Simulation summary

tetragonal Rh2InSn (100) surface in I4/mmm, film 8.7 angstroms in thickness
functional: WC
density of states within about 0.2 eV of the Fermi energy: 0.580 states/eV per atom

trigonal Zn8S5SeTe2 in P3m1
functional: HSE06
computed largest gap near EF: 1.165 eV
computed energy separation between the highest filled and lowest empty states: 1.165 eV